{"formula": "ordered CuI0.25Br0.75", "sg": "P-43m, No. 215", "xc": "PBE0", "remark": "doubtful: it includes the strain energy of another functional's geometry", "ΔE_mix vs. F-43m CuI and F-43m CuBr [meV atom⁻¹]": 3.885}